Simulation summary

Within DFT (r2SCAN), an O atom (bonded to 2 In and 1 Zn; to 3 In and 1 Zn without the defect; 2.67 Å from the defect) at an O vacancy holding one H (charge -1; as H on metal; the missing O was bonded to 3 In; nearest metals In at 2.0 Å, In at 2.0 Å, In at 2.2 Å, In at 3.3 Å and In at 3.8 Å) in amorphous In-Zn oxide (In:Zn = 2:1) (remark: not checked against measurements; a learned potential made the glass; the structure isn't a minimum in HSE06; it may ionize in a larger cell; metals trap two of the electrons, and in HSE06 such forms are almost never as stable as charge +1; includes a lasting rearrangement of the glass; without the cell's charged background, about 0.2 eV higher per unit of positive charge; with the core hole its sign may differ) is found to have an initial-state O 1s core-level binding energy shift relative to the O average in the defect-free film of -0.51 eV and an O 1s binding energy shift without final-state effects, relative to the same atom in the absence of the defect of -0.29 eV.

Ge on Si's site next to a vacancy of Si in alpha-quartz SiO2 (P3221) (charge 0, atom: O with 2 O at 1.45 to 1.46 Å, part of the defect) was studied in r²SCAN ΔSCF (remark: such values missed their lab check; less sure, as charge may have moved towards the hole), where its O 1s XPS chemical shift relative to the defect-free host equals 2.96 eV and its final-state term of the O 1s CLS (referenced to the defect-free bulk) equals -0.77 eV.

Within r²SCAN+rVV10, Hf0.5Zr0.5O2 with the monoclinic P21/c structure and 9.38% cationic substitution by Si (zero pressure, one Zr15Hf14Si3O64 SQS) (remark: not checked against measurements; the monoclinic phase is strongly distorted) is found to have an average high-frequency dielectric constant ε_∞ of 4.60.

Within scalar-relativistic r²SCAN, a pair of neutral He atoms in vacuum (lowest-energy state found, with respect to the isolated atoms) (remark: this method missed its lab check on noble gases' repulsion below 80 eV) is found to have an energy relative to the separated atoms at R = 0.6 Å of 18.59 eV, an energy relative to the separated atoms at R = 0.7 Å of 12.80 eV, an energy relative to the separated atoms at R = 0.8 Å of 8.766 eV, an energy relative to the separated atoms at R = 0.9 Å of 5.963 eV, an energy relative to the separated atoms at R = 1 Å of 4.033 eV and an energy relative to the separated atoms at R = 1.1 Å of 2.714 eV.

Within PBEsol (partly with r²SCAN force constants) + T-matrix and Boltzmann transport, C_{O} in alpha-alumina (#167) (q = +4, C relaxed into a vacancy–C_i-like complex, phonon–electron scattering omitted, n_def = 1 × 10^20 cm^-3, directional avg.) (remark: the same calculation in r2SCAN missed its lab check on dopants that give free carriers; the defect's scattering is probably a little low) is found to have a phonon thermal conductivity at 300 K with mean free paths limited to 20 nm by boundary scattering of 8.92 W/mK, a phonon thermal conductivity at 300 K with mean free paths limited to 100 nm by boundary scattering of 13.3 W/mK and a phonon thermal conductivity at 300 K with mean free paths limited to 1000 nm by boundary scattering of 19.4 W/mK.

Within HSE06 + Boltzmann transport with a constant mean free path, cubic LiIn (#227) (crystal structure from r2SCAN) (remark: not checked against measurements; the lattice has imaginary phonons at 295 K in one or more functionals) is found to have a transverse orbital magnetoresistance ratio averaged over three axes for field times mean free path of 100 T nm of 4.5 %, a transverse orbital magnetoresistance ratio averaged over three axes for field times mean free path of 1000 T nm of 140 %, an ordinary (orbital) longitudinal magnetoresistance averaged over three axes at a field–mean-free-path product of 100 T nm of 2.6 % and an ordinary (orbital) longitudinal magnetoresistance averaged over three axes at a field–mean-free-path product of 1000 T nm of 55 %.

A Cl atom (in ClMoO2; bonded to Mo) of the adsorbed product of the step MoO2Cl2 → MoO2Cl* + Cl* on bare hexagonal La2O3(0001) (coverage 0.83 per nm²) was studied in HSE06 ΔSCF on r²SCAN+rVV10 geometries (remark: not checked against measurements; the product may have lower forms; a little less sure, as it converged slowly), where its Cl 2p3/2 binding energy shift relative to Cl bonded to Mo in gas-phase MoO2Cl2 equals -3.85 eV.

Within ωB97M-V//r²SCAN+rVV10, HfI4 adsorbate on a substrate-free MoS2 monolayer (molecular adsorption, coverage 0.72 nm⁻²) (remark: not checked against measurements) is found to have an adsorption energy, defined as E(adsorbate/surface) − E(surface) − E(free adsorbate) of -0.71 eV.

V_O near the a-SiO2/a-InGaZnO4 interface, model 2 (3.2 Å into the a-InGaZnO4 from interface 1) was studied in hybrid DFT (HSE06) (remark: one site in one model; shallow levels aren't counted; a nearby site is lower; a lower state of another sort isn't counted; a lower structure may be missing), where its thermodynamically stable charge state with E_F at the valence band maximum of amorphous InGaZnO4 equals 2 e and its stable defect charge for the Fermi level at the bottom of the conduction band of amorphous InGaZnO4 equals 0.00 e.

Within rev-vdW-DF2, aluminum cluster (n = 5) on a bare GaAs(110) substrate (unreacted adsorbed state) (remark: the same calculation in r2SCAN+rVV10 missed its lab check; the program warned about an electronic state; the flat form isn't level) is found to have an energy of the heaped or upright form less the flat-lying form of 0.68 eV.

Within PBEsol on r²SCAN geometries, Al interstitial in a-In2O3 (net charge +3, Fermi energy at midgap, cell average over ground-state sites) (remark: not checked against measurements; a learned potential made the glass) is found to have an E_sol vs. bulk Al of -7.38 eV and an incorporation energy relative to an isolated Al atom of -11.19 eV.

the reaction Al(CH3)2Cl* + TaCl5* → Al(CH3)2Cl2* + TaCl4* on Al-terminated Al3Ta(110) was studied in rev-vdW-DF2 (remark: this method missed its lab check; further bonds break past the saddle), where its activation energy relative to the separately adsorbed reactants equals 0.49 eV.

orthorhombic CaPdIn4 (#63) (r2SCAN cell and atomic positions, with b > c > a) was studied in LAK, where its average Fermi velocity equals 9.40 ×10⁵ m/s.

A Zn atom (neighbours O at 1.97, 1.98 and 2.00 Å; H at 1.66 Å; nearest metal Zn at 2.99 Å; 1.66 Å from the defect) at interstitial H (charge -1; as H on metal; nearest metals Zn at 1.7 Å, Zn at 1.7 Å, Ga at 2.8 Å, Zn at 3.0 Å and In at 3.1 Å) in amorphous In-Ga-Zn oxide (In:Ga:Zn = 5:1:6) was studied in DFT (r2SCAN) (remark: not checked against measurements; a learned potential made the glass; usually not the lowest form at this charge; without the cell's charged background, about 0.2 eV higher per unit of positive charge; with the core hole its sign may differ), where its initial-state Zn 1s core-level binding energy shift relative to the Zn average in the defect-free film equals 0.41 eV and its Zn 1s binding energy shift without final-state effects, relative to the same atom in the absence of the defect equals 0.12 eV.

An In atom (bonded to 5 O at 2.03 to 2.21 Å) in amorphous In-Zn oxide (In:Zn = 1:1) (defect-free, quenched sample 2) was studied in r²SCAN with semicore states (remark: such values missed their lab check, which had only other elements; a learned potential made the glass; the sign means little, as η is near 1), where its quadrupole coupling constant C_Q of ¹¹⁵In equals 221 MHz.

Within rev-vdW-DF2, cyclo[CH(SiH2)CHCHCHCH] adsorbed on Si/Ti-terminated C54-TiSi2(131) (axes a < b < c) (remark: an adsorbate has partly split; some starts fell apart, so it may be short-lived) is found to have a shortest bond from adsorbate Si to surface Si of 2.49 Å, a minimum adsorbate–surface Si–Ti distance of 2.70 Å, a minimum adsorbate–surface H–Ti distance of 1.90 Å, a minimum adsorbate–surface C–Ti distance of 2.31 Å, a minimum adsorbate–surface C–Si distance of 1.94 Å and a max. Si-H bond length (adsorbate) of 1.69 Å.